gas-phase dissociation SnCl2(OtBu) → SnCl2 + OtBu by ωB97M-V//ωB97X-D3(BJ) (remark: not checked against measurements) → bond dissociation energy (BDE) at 0 K 1.41 eV
reaction RuOBr3(g) → RuOBr2(g) + Br(g) by B2GP-PLYP-D3(BJ)//ωB97X-D3(BJ) (remark: not checked against measurements; a ground state's spin is unsure) → bond dissociation energy (BDE) at 0 K 2.01 eV
reaction SnH2F2(g) → SnHF2(g) + H(g) by CCSD(T)//ωB97X-D3(BJ) (remark: not checked against measurements) → bond dissociation energy (BDE) at 0 K 3.14 eV
cleavage of the P(SiH3)2–SiH3 bond in gas-phase P(SiH3)3 by PBE0-D3(BJ)//ωB97X-D3(BJ) (remark: not checked against measurements) → bond dissociation energy (BDE) at 0 K 3.08 eV
reaction HfCl3(OAc)(g) → HfCl2(OAc)(g) + Cl(g) by r²SCAN-D4//ωB97X-D3(BJ) (remark: not checked against measurements) → bond dissociation energy (BDE) at 0 K 5.22 eV
the gas-phase dissociation MeCp → C5H4 (SMILES [C]1C=CC=C1) + CH3, parent molecule: methylcyclopentadienyl radical by PBE0-D3(BJ)//ωB97X-D3(BJ) (remark: not checked against measurements) → bond dissociation energy (BDE) at 0 K 4.46 eV
reaction SnClI3(g) → SnClI2(g) + I(g) by r²SCAN-D4//ωB97X-D3(BJ) (remark: not checked against measurements) → bond dissociation energy (BDE) at 0 K 2.21 eV
reaction POBr3(g) → POBr2(g) + Br(g) by B2GP-PLYP-D3(BJ)//ωB97X-D3(BJ) (remark: not checked against measurements) → bond dissociation energy (BDE) at 0 K 2.78 eV
gas-phase dissociation Sb(OEt)3 → Sb(OEt)2 + OEt by ωB97M-V//ωB97X-D3(BJ) (remark: not checked against measurements; a structure keeps a stray imaginary mode) → bond dissociation energy (BDE) at 0 K 3.20 eV
gas-phase dissociation V(O)Me2 → VMe2 + O by B2GP-PLYP-D3(BJ)//ωB97X-D3(BJ) (remark: not checked against measurements) → bond dissociation energy (BDE) at 0 K 6.84 eV
gas-phase dissociation BCl3(NCMe) → BCl2(NCMe) + Cl, NCMe: acetonitrile by B2GP-PLYP-D3(BJ)//ωB97X-D3(BJ) (remark: not checked against measurements) → bond dissociation energy (BDE) at 0 K 3.65 eV
gas-phase dissociation SiH3(OSiMe3) → SiH2(OSiMe3) + H by PBE0-D3(BJ)//ωB97X-D3(BJ) (remark: not checked against measurements) → bond dissociation energy (BDE) at 0 K 3.73 eV
gas-phase dissociation Zn(CH2tBu)Cl → Zn(CH2tBu) + Cl by PBE0-D3(BJ)//ωB97X-D3(BJ) (remark: not checked against measurements) → bond dissociation energy (BDE) at 0 K 4.61 eV
reaction TaCl5(NH3)(g) → TaCl4(NH3)(g) + Cl(g) by B2GP-PLYP-D3(BJ)//ωB97X-D3(BJ) (remark: not checked against measurements) → bond dissociation energy (BDE) at 0 K 3.86 eV
the gas-phase dissociation AlFBr2 → AlBr2 + F by ωB97M-V//ωB97X-D3(BJ) (remark: not checked against measurements) → bond dissociation energy (BDE) at 0 K 6.54 eV
the gas-phase dissociation LaCl3(SMe2) → LaCl2(SMe2) + Cl by PBE0-D3(BJ)//ωB97X-D3(BJ) (remark: not checked against measurements) → bond dissociation energy (BDE) at 0 K 5.52 eV
the gas-phase dissociation GaHCl2 → GaCl2 + H by PBE0-D3(BJ)//ωB97X-D3(BJ) (remark: not checked against measurements) → bond dissociation energy (BDE) at 0 K 3.13 eV
reaction RhOI(g) → RhO(g) + I(g) by CCSD(T)//ωB97X-D3(BJ) (remark: not checked against measurements; some of this molecule's thresholds have a large triples correction) → bond dissociation energy (BDE) at 0 K 2.32 eV
gas-phase dissociation SiMeCl3 → SiCl3 + CH3 by B2GP-PLYP-D3(BJ)//ωB97X-D3(BJ) (remark: not checked against measurements) → bond dissociation energy (BDE) at 0 K 3.93 eV
reaction NbO2(OH)(g) → NbO(OH)(g) + O(g) by CCSD(T)//ωB97X-D3(BJ) (remark: not checked against measurements; some of this molecule's thresholds have a large triples correction) → bond dissociation energy (BDE) at 0 K 6.89 eV
the gas-phase dissociation MoCl5(NMe3) → MoCl4(NMe3) + Cl by B2GP-PLYP-D3(BJ)//ωB97X-D3(BJ) (remark: not checked against measurements) → bond dissociation energy (BDE) at 0 K 1.75 eV
gas-phase dissociation MoCpH2 → MoH2 + Cp by ωB97M-V//ωB97X-D3(BJ) (remark: not checked against measurements) → bond dissociation energy (BDE) at 0 K 3.50 eV
reaction SiH(NH2)(g) → Si(NH2)(g) + H(g) by PBE0-D3(BJ)//ωB97X-D3(BJ) (remark: not checked against measurements) → bond dissociation energy (BDE) at 0 K 3.04 eV
reaction PH2(NCO)(g) → PH(NCO)(g) + H(g) by PBE0-D3(BJ)//ωB97X-D3(BJ) (remark: not checked against measurements) → bond dissociation energy (BDE) at 0 K 3.08 eV